Computed values

At the optB88-vdW level, BaSrGeTe5 (space group No. 1) shows an electronic density of states near the Fermi level (within about 0.4 eV) of 0.170 states/eV per atom.
At the HSE06 level, Co9Ni2Ir (space group No. 189) (remark: doubtful: the run may have ended in a false, metastable or unconverged electronic or spin state) shows an electronic density of states near the Fermi level (within about 0.4 eV) of 0.427 states/eV per atom, a spin polarization around the Fermi energy of -48.16 %, a highest spin moment of any atom of 2.103 μ_B and a mixing energy relative to Co3Ni and Co3Ir in the P-6m2 structure of 26.19 meV atom⁻¹.
At the PBEsol level, IrAsO4 (space group I41md) shows an electronic density of states near the Fermi level (within about 0.4 eV) of 0.372 states/eV per atom, a spin polarization around the Fermi energy of -5.15 % and a highest spin moment of any atom of 0.081 μ_B.
According to PBEsol+SOC, MnFeAl4 (space group No. 123) has an electronic density of states near the Fermi level (within about 0.4 eV) of 0.523 states/eV per atom, a highest spin moment of any atom of 1.081 μ_B and a maximum magnitude of the site-projected orbital moment of 0.021 μ_B.
At the HSE06 level, VSn (space group Cmmm) shows an electronic density of states near the Fermi level (within about 0.4 eV) of 0.475 states/eV per atom.
According to AM05+SOC, LiHfSe2 (space group P-3m1) has an electronic density of states near the Fermi level (within about 0.4 eV) of 0.375 states/eV per atom.
At the LDA level, Fe4AlGa3Ge4 (space group No. 107) shows an electronic density of states near the Fermi level (within about 0.4 eV) of 0.607 states/eV per atom.
At the AM05 level, Ta4Nb4MnFe (space group No. 65) shows an electronic density of states near the Fermi level (within about 0.4 eV) of 0.888 states/eV per atom.
At the HSE06 level, Ta2Au3 (space group Fmmm) shows an electronic density of states near the Fermi level (within about 0.4 eV) of 0.512 states/eV per atom.
According to HISS, vanadium metal (space group No. 223) has an electronic density of states near the Fermi level (within about 0.4 eV) of 0.709 states/eV per atom and a highest phonon frequency at q = 0 for the cell used in the calculation of 380.5 cm^-1.
According to r2SCAN+D3(BJ), HfV3B8 (space group P6/mmm) has an electronic density of states near the Fermi level (within about 0.4 eV) of 0.326 states/eV per atom.
According to vdW-DF3-opt2, W3Te4 (space group No. 176) has an electronic density of states near the Fermi level (within about 0.4 eV) of 0.579 states/eV per atom.
At the LDA level, BaNi2Sn2O7 (space group No. 139) (remark: not the ground state) shows an electronic density of states near the Fermi level (within about 0.4 eV) of 0.355 states/eV per atom, a spin polarization around the Fermi energy of -29.81 % and a highest spin moment of any atom of 1.413 μ_B.
According to PBEsol, V2Ru2CoPt3 (space group No. 69) has an electronic density of states near the Fermi level (within about 0.4 eV) of 0.937 states/eV per atom, a G_H of 177.4 GPa, a polycrystalline Young's modulus (Hill) of 443.6 GPa, a highest phonon frequency at q = 0 for the cell used in the calculation of 260.6 cm^-1, a ν (Hill average) of 0.250 and a polycrystalline longitudinal elastic wave velocity v_l of 6.007 km/s.
At the r2SCAN level, CuGaTe2 (space group Cm) shows an electronic density of states near the Fermi level (within about 0.4 eV) of 0.172 states/eV per atom.
At the PBEsol level, ScPdNi4 (space group No. 216) shows an electronic density of states near the Fermi level (within about 0.4 eV) of 1.284 states/eV per atom.